compound, space group, system, theory, remark, mean electron mass [electron masses], experiment
In₂O₃ (indium oxide), P3₁21, (11-20) in-plane biaxial strain of +0.5%, DFT (PBEsol), doubtful: the gap is so narrow that the bands may be inverted, 0.13, "unstrained In2O3 (cubic, Ia-3): electron mass = 0.3 m_e"